At the ωB97M-V//ωB97X-D3(BJ) level, the gas-phase dissociation GaH(OH2)⁻ (in loosely held pieces) → Ga(OH2)⁻ (as loosely held pieces) + H (remark: not checked against measurements) shows a reaction energy for dissociation at 0 K of 2.72 eV. According to ωB97M-V//ωB97X-D3(BJ), the gas-phase dissociation Mo(SiMe3)F5⁺ (rearranged) → Mo(SiMe3)F4⁺ (rearranged) + F (remark: not checked against measurements) has a reaction energy for dissociation at 0 K of 4.09 eV. According to ωB97M-V//ωB97X-D3(BJ), the gas-phase dissociation GaF3(PMe3)⁺ (in loosely held pieces) → GaF3 + PMe3⁺ (remark: not checked against measurements) has a reaction energy for dissociation at 0 K of 0.27 eV. At the ωB97M-V//ωB97X-D3(BJ) level, the gas-phase reaction In(OH)⁺ → In + OH⁺ (remark: not checked against measurements) shows a reaction energy for dissociation at 0 K of 7.87 eV. According to ωB97M-V//ωB97X-D3(BJ), the gas-phase dissociation NbOBr3⁻ → NbOBr2 + Br⁻ (remark: not checked against measurements) has a reaction energy for dissociation at 0 K of 2.94 eV. At the ωB97M-V//ωB97X-D3(BJ) level, the gas-phase dissociation GeMe2F⁻ → GeMe2⁻ + F (remark: not checked against measurements) shows a reaction energy for dissociation at 0 K of 5.61 eV. According to ωB97M-V//ωB97X-D3(BJ), the gas-phase dissociation Ni(EtCp)F⁻ → NiF⁻ + EtCp (remark: not checked against measurements; the double hybrid and the other functionals disagree; a ground state's spin is unsure; an electronic state is unsure) has a reaction energy for dissociation at 0 K of 3.28 eV. According to ωB97M-V//ωB97X-D3(BJ), GaH2(OH)⁺ → GaH(OH)⁺ + H (gas phase) (remark: not checked against measurements) has a reaction energy for dissociation at 0 K of 0.14 eV.